NaRhSe2 in R3m by r2SCAN -> reciprocal of the direction-averaged inverse hole effective mass 1.620 m₀
Hg6SeTe5 in P3m1, in the unit cell of Cd6SeTe5 by r2SCAN0 -> calculated band gap E_g 0.6 eV
NaCu2PSeS3 in Cm by PET-OMAD-S (machine-learned potential) -> E_f -0.5 eV/atom
GeSiO4 in Cmmm, at 16 GPa by rigid-ion Morse (force field) -> V/N 8 A^3/atom
Ti6AgIn in Pm-3 by HSE06 -> K_0 125 GPa
Li2CdGeSe4 in I-42m by r2SCAN -> E_f -0.8 eV/atom
CuAuSn in I4/mmm, +4.5% axial strain in the [110] direction by optB88-vdW -> N(E) within ~0.2 eV of E_F 0.336 states/eV per atom, uniaxial normal stress (compression negative) 2.104 GPa
GdIr2Ga2 in I4/mmm, +2% axial strain in the [001] direction by PET-OMat-S (machine-learned potential) -> V/N 18 A^3/atom